Calculated properties

LuF3 in Pm-3m, neutral Cu interstitial, 32-atom cell by DFT (r2SCAN) (remark: doubtful) → computed widest gap near the Fermi level 1.998 eV
tetragonal Li₅PS in P4/mmm, No. 123, substitutional Ge on the P site (Ge(P)), 1/8 substitution by DD-r²SCANH (remark: doubtful) → computed widest gap near the Fermi level 1.514 eV, net spin moment of the cell 1 μB, largest spin moment on one atom 0.264 μB
GaBP2 in P-4m2 by hybrid DFT (HSE06) → computed widest gap near the Fermi level 1.189 eV, computed gap between filled and empty levels 1.189 eV
Rb3AuSn4 in Pmmn, Ag substituting for Au, 1 in 4 by hybrid DFT (HSE06) → computed widest gap near the Fermi level 0.919 eV, computed gap between filled and empty levels 0.919 eV
trigonal RbAg₃Te₂ (rubidium silver telluride) in P3̄m1, No. 164, neutral missing Ag atom (V(Ag)), calculated in a cell of 36 atoms by DFT (LDA) (remark: doubtful) → computed widest gap near the Fermi level 1.067 eV
orthorhombic In₃GaAs₂Sb₂ in Pmm2, No. 25, substitutional Al on the In site (Al(In)) (site 2 of 2), 1/12 substitution by PBE0 → computed widest gap near the Fermi level 0.735 eV, computed gap between filled and empty levels 0.735 eV
pyrite-type MgSe₂, substitutional Br on the Se site (Br(Se)), 1/16 substitution by HSE06@PBE → computed widest gap near the Fermi level 1.385 eV, computed gap between filled and empty levels 1.385 eV, net spin moment of the cell 1 μB, largest spin moment on one atom 0.297 μB
triclinic BiInSb₂Te₆ in P1, No. 1 by HSE06+D3(BJ) → computed widest gap near the Fermi level 0.284 eV, computed gap between filled and empty levels 0.284 eV
monoclinic ScAlN₂ (scandium aluminum nitride) in P2/m, No. 10, neutral missing Al atom (V(Al)) (site 1 of 2), calculated in a cell of 48 atoms by hybrid DFT (HSE06) → computed widest gap near the Fermi level 2.006 eV, computed gap between filled and empty levels 0.000 eV
Sr8AuAs5 in I-4, neutral Au-on-As antisite (site 1 of 2), 28-atom cell by DFT-PBEsol (remark: doubtful: the moment doesn't fit the electron count, so bands are partly filled on this k-mesh) → computed widest gap near the Fermi level 0.714 eV, computed gap between filled and empty levels 0.000 eV
orthorhombic UCoO₄ (uranium cobalt oxide) in Imma, No. 74, substitutional Cr on the Co site (Cr(Co)), 1/4 substitution by DFT (r2SCAN) → computed widest gap near the Fermi level 0.315 eV, computed gap between filled and empty levels 0.043 eV
orthorhombic CdP₂, substitutional Pb on the P site (Pb(P)) (site 2 of 2), 1/16 substitution by hybrid DFT (HSE06) → computed widest gap near the Fermi level 0.929 eV, computed gap between filled and empty levels 0.000 eV [observed: undoped CdP2 (phase not stated): band gap 1.93 eV (approximate)]
cubic NaLuPd₆O₈ (sodium lutetium palladium oxide) in Pm3̄, No. 200, neutral Pd self-interstitial (Pdᵢ), calculated in a cell of 32 atoms by hybrid DFT (HSE06) → computed widest gap near the Fermi level 0.579 eV, computed gap between filled and empty levels 0.579 eV
orthorhombic TiSi₃C₄ in Amm2, No. 38 by hybrid DFT (HSE06) → computed widest gap near the Fermi level 2.390 eV, computed gap between filled and empty levels 2.390 eV
cubic Zr-Au-In compound ZrAuIn in F4̄3m, No. 216 by DFT-PBEsol → computed widest gap near the Fermi level 0.471 eV, computed gap between filled and empty levels 0.471 eV
BaZrF6 in Cmme, Cl substituting for F (3-fold site), 1 in 24 by ωB97X → computed widest gap near the Fermi level 12.23 eV, computed gap between filled and empty levels 12.23 eV